Calculations on an O vacancy near the interface of SiO2 on 4H-SiC(11-20) (4.7 Å into the amorphous SiO2 from interface 2, at a site bonded to 2 Si) with HISS (remark: one site in one model; shallow levels aren't counted) yield a lowest-formation-energy charge state with the Fermi level at the valence band edge of 4H-SiC of 2 e and a most stable charge state when EF lies at the CBM of 4H-SiC of 0.00 e.